Computed values

Compound	System	Method	Remark	Smallest bonded Si–O distance [Å]	Largest bond length d(Si–O) [Å]	Surface–adsorbate Si–O bond length [Å]
dehydrated a-SiO2 surface carrying free OH groups (1.4 per nm²) alongside strained, exposed Si atoms	surface Si atom (bonded to 3 O, and to O of the adsorbate; 1.5 Å below the adsorbate-free surface's top heavy atom) beside reacted Si(OEt)4 (split into C6H15O3Si (on O) and C2H5O (on Si)), adsorbed at an areal density of 0.69/nm²	r²SCAN+rVV10	one small patch, and a learned potential made the glass; the surface is metastable, as it has a lower form; other products may be lower	1.64	1.67	1.62